Ba$_5$O$_{12}$SrTe$_2$ (I4$_1$/a), temperature: 400 by r2SCAN+rVV10 -> lattice thermal conductivity along [001] at 400 K obtained by solving the BTE with r2SCAN force constants 0.59 W/m·K